Simulation summary

A Zn atom (bonded to 4 O at 1.92 to 2.01 Å) in amorphous InGaZnO4 (a-InGaZnO4) (no defects, quench #4) was studied in r2SCAN meta-GGA (remark: such values missed their lab check; a learned potential made the glass; the sign means little, as η is near 1), where its ⁶⁷Zn C_Q equals -18.4 MHz and its quadrupolar asymmetry parameter ηQ equals 0.96.